TiCoP [#11] by DFT (r2SCAN) => formation energy -1.1 eV/atom